Simulation summary

Formula  Case  Method  Remark  E<sub>B</sub>(Zr 3d5/2) (adsorbate-free surface E<sub>vac</sub> = 0, calibrated to one experimental line) [eV]
hydroxylated monoclinic ZrO<sub>2</sub>(-111) surface (4.5 bridging OH/nm²)  surface Zr atom (bonded to 6 O, and to O of the adsorbate; 1.3 Å below the adsorbate-free surface's top heavy atom) beside the adsorbed product of the step O-Hf(NMe2)3* + H2O → O-Hf(NMe2)2(OH)* + HNMe2 (earlier: Hf(NMe2)4 binds at O-H and loses NMe2 as HNMe2), adsorbate coverage of 0.75 per nm²  r2SCAN ΔSCF on r2SCAN+rVV10 geometries  its lab check passed, but had no case like this; its calibration, in a metal, may not carry over; the product may have lower forms; less sure, as electrons probably drifted into a level that the hole pulls down; less sure for a transition metal in a compound  186.40